DFT results

DFT-r2SCAN run on SbTi (space group P6₃/mmc) finished: absorption cross section per unit volume of a small sphere in water from 400 to 700 nm = 12 μm²/μm³, absorption cross section per unit volume of a small sphere in water from 700 to 1350 nm = 6.1 μm²/μm³
DFT-r2SCAN run on Ga₂IrLa₂ (space group C2/m) finished: absorption cross section per unit volume of a small sphere in water from 400 to 700 nm = 16 μm²/μm³, absorption cross section per unit volume of a small sphere in water from 700 to 1350 nm = 6.3 μm²/μm³
DFT-r2SCAN run on CuNi₃Sn₄Y₂ (space group P4̄m2) finished: absorption cross section per unit volume of a small sphere in water from 400 to 700 nm = 17 μm²/μm³, absorption cross section per unit volume of a small sphere in water from 700 to 1350 nm = 8.3 μm²/μm³
DFT-r2SCAN run on Mg₂Rh₃Ti (space group P4/mmm) finished: absorption cross section per unit volume of a small sphere in water from 400 to 700 nm = 15 μm²/μm³, absorption cross section per unit volume of a small sphere in water from 700 to 1350 nm = 5.5 μm²/μm³
DFT-r2SCAN run on Cu₃Sc₂Y (space group P4/mmm) finished: absorption cross section per unit volume of a small sphere in water from 400 to 700 nm = 28 μm²/μm³, absorption cross section per unit volume of a small sphere in water from 700 to 1350 nm = 7.7 μm²/μm³
DFT-r2SCAN run on Pd₉Y₂Zr (space group P4/mmm) finished: absorption cross section per unit volume of a small sphere in water from 400 to 700 nm = 8.1 μm²/μm³, absorption cross section per unit volume of a small sphere in water from 700 to 1350 nm = 2.8 μm²/μm³
DFT-r2SCAN run on Co₂La₄Ni (space group I4̄2d) finished: absorption cross section per unit volume of a small sphere in water from 400 to 700 nm = 13 μm²/μm³, absorption cross section per unit volume of a small sphere in water from 700 to 1350 nm = 3.2 μm²/μm³
DFT-r2SCAN run on Ca₂Cu₆P₅ (space group I4/mmm) finished: absorption cross section per unit volume of a small sphere in water from 400 to 700 nm = 10 μm²/μm³, absorption cross section per unit volume of a small sphere in water from 700 to 1350 nm = 8.0 μm²/μm³
DFT-r2SCAN run on AgSrZn (space group P6̄m2) finished: absorption cross section per unit volume of a small sphere in water from 400 to 700 nm = 23 μm²/μm³, absorption cross section per unit volume of a small sphere in water from 700 to 1350 nm = 8.7 μm²/μm³
DFT-r2SCAN run on Cu₄Ge₃SbSr₂ (space group P4̄m2) finished: absorption cross section per unit volume of a small sphere in water from 400 to 700 nm = 23 μm²/μm³, absorption cross section per unit volume of a small sphere in water from 700 to 1350 nm = 6.3 μm²/μm³
DFT-r2SCAN run on TaVW₂ (space group Fm3̄m) finished: absorption cross section per unit volume of a small sphere in water from 400 to 700 nm = 12 μm²/μm³, absorption cross section per unit volume of a small sphere in water from 700 to 1350 nm = 4.9 μm²/μm³
DFT-r2SCAN run on AuBa₂Ge₂Zn (space group P6̄m2) finished: absorption cross section per unit volume of a small sphere in water from 400 to 700 nm = 21 μm²/μm³, absorption cross section per unit volume of a small sphere in water from 700 to 1350 nm = 5.7 μm²/μm³